BC8 Si by r²SCAN (remark: with most of the surface rearranged) -> elongation of the equilibrium crystal shape 1, flatness of the equilibrium crystal habit 1, weighted surface energy of the Wulff shape 1.137 J/m2, E_f of a 5 nm nanoparticle 0.349 eV per atom, sphericity Ψ of the equilibrium particle shape 0.96; vs measured: Si (Fd-3m): surface energy 1.23 J/m² ({111} implied)
Sn5Ce2 (space group Cmmm, No. 65) by r2SCAN+rVV10 -> elongation of the equilibrium crystal shape 1.03, flatness of the equilibrium crystal habit 1.019, weighted surface energy of the Wulff shape 0.90 J/m2, E_f of a 5 nm nanoparticle -0.444 eV per atom, sphericity Ψ of the equilibrium particle shape 0.94
Ni2Sc7Te2 (space group Imm2, No. 44) by r2SCAN+rVV10 -> elongation of the equilibrium crystal shape 1.27, flatness of the equilibrium crystal habit 1.02, Wulff area fraction of the main facet family 39 %, weighted surface energy of the Wulff shape 1.16 J/m2, E_f of a 5 nm nanoparticle -0.500 eV per atom, sphericity Ψ of the equilibrium particle shape 0.93
Pb3La5 (space group P63/mcm, No. 193) by r2SCAN+rVV10 -> elongation of the equilibrium crystal shape 1, flatness of the equilibrium crystal habit 1.12, Wulff area fraction of the main facet family 34 %, weighted surface energy of the Wulff shape 0.942 J/m2, E_f of a 5 nm nanoparticle -0.485 eV per atom, sphericity Ψ of the equilibrium particle shape 0.96
Rh6CaGe4 (space group P-6m2, No. 187) by r²SCAN -> elongation of the equilibrium crystal shape 1, flatness of the equilibrium crystal habit 1.073, Wulff area fraction of the main facet family 48 %, weighted surface energy of the Wulff shape 1.71 J/m2, E_f of a 5 nm nanoparticle -0.500 eV per atom, sphericity Ψ of the equilibrium particle shape 0.97
NaCl-type ScS by r²SCAN -> elongation of the equilibrium crystal shape 1, flatness of the equilibrium crystal habit 1, Wulff area fraction of the main facet family 100 %, weighted surface energy of the Wulff shape 0.588 J/m2, E_f of a 5 nm nanoparticle -2.011 eV per atom
Co5O8 (space group F-43m, No. 216) by r²SCAN -> elongation of the equilibrium crystal shape 1, flatness of the equilibrium crystal habit 1, weighted surface energy of the Wulff shape 0.941 J/m2, E_f of a 5 nm nanoparticle -1.136 eV per atom
Ho2Th (space group R-3m) by r2SCAN+rVV10 -> elongation of the equilibrium crystal shape 1, flatness of the equilibrium crystal habit 1.049, Wulff area fraction of the main facet family 31 %, weighted surface energy of the Wulff shape 1.28 J/m2, E_f of a 5 nm nanoparticle 0.286 eV per atom, sphericity Ψ of the equilibrium particle shape 0.94
In6Pt4La (space group I-42m, No. 121) by r2SCAN+rVV10 -> elongation of the equilibrium crystal shape 1.02, flatness of the equilibrium crystal habit 1, Wulff area fraction of the main facet family 19 %, weighted surface energy of the Wulff shape 1.37 J/m2, E_f of a 5 nm nanoparticle -0.495 eV per atom, sphericity Ψ of the equilibrium particle shape 0.97
ordered HgTe0.8S0.2 (space group R3m, No. 160) by r2SCAN+rVV10 -> elongation of the equilibrium crystal shape 1.1, flatness of the equilibrium crystal habit 1, Wulff area fraction of the main facet family 54 %, weighted surface energy of the Wulff shape 0.239 J/m2, E_f of a 5 nm nanoparticle -0.078 eV per atom, sphericity Ψ of the equilibrium particle shape 0.90
Sc5As2Se (space group Pnma, No. 62) by r2SCAN+rVV10 -> elongation of the equilibrium crystal shape 1.06, flatness of the equilibrium crystal habit 1.07, Wulff area fraction of the main facet family 37 %, weighted surface energy of the Wulff shape 1.263 J/m2, E_f of a 5 nm nanoparticle -1.099 eV per atom, sphericity Ψ of the equilibrium particle shape 0.94
Ta3YN6 (space group P21/m, No. 11) by r²SCAN -> elongation of the equilibrium crystal shape 1.02, flatness of the equilibrium crystal habit 1.31, Wulff area fraction of the main facet family 30 %, weighted surface energy of the Wulff shape 1.414 J/m2, E_f of a 5 nm nanoparticle -1.244 eV per atom, sphericity Ψ of the equilibrium particle shape 0.89
Cu2Pt3Sr (space group P6/mmm, No. 191) by r²SCAN -> elongation of the equilibrium crystal shape 1.1, flatness of the equilibrium crystal habit 1, Wulff area fraction of the main facet family 24 %, weighted surface energy of the Wulff shape 1.57 J/m2, E_f of a 5 nm nanoparticle -0.377 eV per atom, sphericity Ψ of the equilibrium particle shape 0.98
NbZr3C4 (space group R-3m, No. 166) by r²SCAN -> elongation of the equilibrium crystal shape 1, flatness of the equilibrium crystal habit 1, weighted surface energy of the Wulff shape 1.58 J/m2, E_f of a 5 nm nanoparticle -0.735 eV per atom, sphericity Ψ of the equilibrium particle shape 0.81
MnPt5Ge (space group P4/mmm) by r²SCAN -> elongation of the equilibrium crystal shape 1, flatness of the equilibrium crystal habit 1.2, weighted surface energy of the Wulff shape 1.666 J/m2, E_f of a 5 nm nanoparticle -0.268 eV per atom, sphericity Ψ of the equilibrium particle shape 0.94
AuMg3 (space group P63cm, No. 185) by r²SCAN -> elongation of the equilibrium crystal shape 1.06, flatness of the equilibrium crystal habit 1, weighted surface energy of the Wulff shape 0.99 J/m2, E_f of a 5 nm nanoparticle -0.288 eV per atom, sphericity Ψ of the equilibrium particle shape 0.98
ZrRhZn (space group Cmcm) by r²SCAN -> elongation of the equilibrium crystal shape 1.07, flatness of the equilibrium crystal habit 1.115, Wulff area fraction of the main facet family 28 %, weighted surface energy of the Wulff shape 1.78 J/m2, E_f of a 5 nm nanoparticle -0.500 eV per atom, sphericity Ψ of the equilibrium particle shape 0.95
Ca3Sb2Te2S4 (space group R-3m) by r2SCAN+rVV10 -> elongation of the equilibrium crystal shape 1, flatness of the equilibrium crystal habit 3.63, Wulff area fraction of the main facet family 63 %, weighted surface energy of the Wulff shape 0.30 J/m2, E_f of a 5 nm nanoparticle -1.323 eV per atom, sphericity Ψ of the equilibrium particle shape 0.66
Cu3Mn(IO3)6 (space group P-1) by r²SCAN -> elongation of the equilibrium crystal shape 1.14, flatness of the equilibrium crystal habit 1.22, Wulff area fraction of the main facet family 25 %, weighted surface energy of the Wulff shape 0.31 J/m2, sphericity Ψ of the equilibrium particle shape 0.893
Rh3SmGe2 (space group Imma, No. 74) by r²SCAN -> elongation of the equilibrium crystal shape 1.01, flatness of the equilibrium crystal habit 1.034, Wulff area fraction of the main facet family 26 %, weighted surface energy of the Wulff shape 1.60 J/m2, E_f of a 5 nm nanoparticle -0.684 eV per atom, sphericity Ψ of the equilibrium particle shape 0.95
Sc6AsS4 (space group Cmcm, No. 63) by r²SCAN -> elongation of the equilibrium crystal shape 1.16, flatness of the equilibrium crystal habit 1.05, Wulff area fraction of the main facet family 50 %, weighted surface energy of the Wulff shape 0.88 J/m2, E_f of a 5 nm nanoparticle -1.694 eV per atom, sphericity Ψ of the equilibrium particle shape 0.88
Mo2ThGe2C (space group P4/mmm, No. 123) by r²SCAN -> elongation of the equilibrium crystal shape 1, flatness of the equilibrium crystal habit 1.3, Wulff area fraction of the main facet family 31 %, weighted surface energy of the Wulff shape 1.71 J/m2, E_f of a 5 nm nanoparticle -0.223 eV per atom, sphericity Ψ of the equilibrium particle shape 0.95
GaFe2YC (space group Cmcm, No. 63) by r²SCAN -> elongation of the equilibrium crystal shape 1.09, flatness of the equilibrium crystal habit 1.056, weighted surface energy of the Wulff shape 1.75 J/m2, E_f of a 5 nm nanoparticle -0.100 eV per atom, sphericity Ψ of the equilibrium particle shape 0.93
MgZnSe2 (space group P-4m2) by r2SCAN+rVV10 -> elongation of the equilibrium crystal shape 1, flatness of the equilibrium crystal habit 1.03, Wulff area fraction of the main facet family 63 %, weighted surface energy of the Wulff shape 0.59 J/m2, E_f of a 5 nm nanoparticle -1.004 eV per atom, sphericity Ψ of the equilibrium particle shape 0.91
RbSc2Cl6 (space group C2/m) by r²SCAN -> elongation of the equilibrium crystal shape 1.31, flatness of the equilibrium crystal habit 1.11, Wulff area fraction of the main facet family 37 %, weighted surface energy of the Wulff shape 0.19 J/m2, E_f of a 5 nm nanoparticle -2.318 eV per atom, sphericity Ψ of the equilibrium particle shape 0.90
FeAsS (space group P21/c, No. 14) by r2SCAN+rVV10 -> elongation of the equilibrium crystal shape 1.03, flatness of the equilibrium crystal habit 1.106, Wulff area fraction of the main facet family 25 %, weighted surface energy of the Wulff shape 1.62 J/m2, E_f of a 5 nm nanoparticle -0.221 eV per atom, sphericity Ψ of the equilibrium particle shape 0.92
W3V (space group Fm-3m, No. 225) by r²SCAN -> elongation of the equilibrium crystal shape 1, flatness of the equilibrium crystal habit 1, Wulff area fraction of the main facet family 54 %, weighted surface energy of the Wulff shape 3.60 J/m2, E_f of a 5 nm nanoparticle 0.333 eV per atom, sphericity Ψ of the equilibrium particle shape 0.97
AlNi6Mn (space group P4/mmm, No. 123) by r²SCAN -> elongation of the equilibrium crystal shape 1, flatness of the equilibrium crystal habit 1.01, weighted surface energy of the Wulff shape 2.25 J/m2, E_f of a 5 nm nanoparticle -0.105 eV per atom, sphericity Ψ of the equilibrium particle shape 0.93
Hf5N2 (space group C2/c, No. 15) by r²SCAN -> elongation of the equilibrium crystal shape 1.1, flatness of the equilibrium crystal habit 1.02, Wulff area fraction of the main facet family 27.2 %, weighted surface energy of the Wulff shape 2.13 J/m2, E_f of a 5 nm nanoparticle -0.880 eV per atom, sphericity Ψ of the equilibrium particle shape 0.94
LiNb2Se4 (space group P-3m1) by r²SCAN -> elongation of the equilibrium crystal shape 1, flatness of the equilibrium crystal habit 14.205, Wulff area fraction of the main facet family 88 %
β-Gd2B4O9 by r²SCAN -> elongation of the equilibrium crystal shape 1.12, flatness of the equilibrium crystal habit 1.238, Wulff area fraction of the main facet family 27 %, weighted surface energy of the Wulff shape 0.94 J/m2, E_f of a 5 nm nanoparticle -2.996 eV per atom, sphericity Ψ of the equilibrium particle shape 0.88
RhZr2 (space group I4/mcm, No. 140) by r²SCAN -> elongation of the equilibrium crystal shape 1.1, flatness of the equilibrium crystal habit 1, weighted surface energy of the Wulff shape 1.77 J/m2, E_f of a 5 nm nanoparticle -0.312 eV per atom, sphericity Ψ of the equilibrium particle shape 0.97